Calculated properties

Task: estimate the r²SCAN+rVV10 result for Sr₄Sb₃ in I4̄3d.
Answer: DOS at EF with SOC 0.61 per eV per atom

Task: estimate the r²SCAN+rVV10 result for Rb3PbPu3S8 in R-3m.
Answer: DOS at EF with SOC 0.85 per eV per atom

Q: What does r2SCAN meta-GGA give for Ta4Nb3Pd in P4/mmm?
A: The DOS at EF with SOC is 0.97 per eV per atom.

Task: estimate the r2SCAN meta-GGA result for BiAu₂Pd in F4̄3m.
Answer: DOS at EF with SOC 0.25 per eV per atom

Q: What does r2SCAN meta-GGA give for Np₃PaSr₄N₈ in R3̄m?
A: The DOS at EF with SOC is 0.32 per eV per atom.

Q: What does r²SCAN+rVV10 give for HgIn2Te2 in P21/m?
A: The DOS at EF with SOC is 0.35 per eV per atom.

Task: estimate the r2SCAN meta-GGA result for RhTa₂Ti₂ in I4/mmm.
Answer: DOS at EF with SOC 1.01 per eV per atom and cohesive energy per atom with spin-orbit coupling (SOC) 6.27 eV atom⁻¹

Q: What does r2SCAN meta-GGA give for Cu₄Pt₄Mn in I4/mmm?
A: The DOS at EF with SOC is 0.54 per eV per atom and the cohesive energy per atom with spin-orbit coupling (SOC) is 4.61 eV atom⁻¹.

Q: What does r2SCAN meta-GGA give for Be₁₅Ni₂Hf₂ in R3̄m?
A: The DOS at EF with SOC is 0.28 per eV per atom and the cohesive energy per atom with spin-orbit coupling (SOC) is 4.41 eV atom⁻¹.

Q: What does r2SCAN meta-GGA give for Fe₄TaHf in F4̄3m?
A: The DOS at EF with SOC is 0.60 per eV per atom and the cohesive energy per atom with spin-orbit coupling (SOC) is 5.49 eV atom⁻¹.

Task: estimate the r2SCAN meta-GGA result for Y₆SbAs₂P₃ in C2/m.
Answer: DOS at EF with SOC 0.10 per eV per atom

Q: What does r2SCAN meta-GGA give for HfSc₃P₄ in Cmmm?
A: The DOS at EF with SOC is 0.20 per eV per atom and the cohesive energy per atom with spin-orbit coupling (SOC) is 5.60 eV atom⁻¹.

Q: What does r2SCAN meta-GGA give for Ga₂Ta₅C₃ in R3̄m?
A: The DOS at EF with SOC is 0.20 per eV per atom.

Task: estimate the r2SCAN meta-GGA result for InPt₆Zr in P4/mmm.
Answer: DOS at EF with SOC 0.49 per eV per atom

Task: estimate the r2SCAN meta-GGA result for Ga₁₆Pt₉Ba₂ in Immm.
Answer: DOS at EF with SOC 0.35 per eV per atom

Q: What does r2SCAN meta-GGA give for HfTiZn4 in Pmmm?
A: The DOS at EF with SOC is 0.65 per eV per atom and the cohesive energy per atom with spin-orbit coupling (SOC) is 3.00 eV atom⁻¹.